First-principles data

Q: What does r2SCAN+rVV10 give for an O vacancy defect near the interface of an amorphous SiO<sub>2</sub> film with a β-Ga<sub>2</sub>O<sub>3</sub>(-201) substrate (5.1 Å into the amorphous SiO2 from interface 1, total charge 0, reaction: Si-Si + a free H atom → Si• + H-Si, or a bridge of H) (remark: one path at one site in one model; not checked against measurements)?
A: The E<sub>TS</sub> relative to the isolated neutral site and a free H atom is -0.04 eV and the E<sub>final</sub> (ref. neutral site + isolated H atom) is -1.32 eV.